Calculated properties

r2SCAN+rVV10 run on bare Cu(110), reaction CoCp(CO)2 → Co(C5H5)(CO)* + CO* (dissociative adsorption), 1.08 nm² cell (remark: a structure isn't fully relaxed) finished: Co-C distance at the transition state (a bond that the reaction breaks) = 2.26 Å, lower bound on the transition state's imaginary frequency = 180 cm-1